First-principles data

We ran r2SCAN on Ni3CuN (Pm-3m) and found that its ΔH_f is -0.02 eV per atom.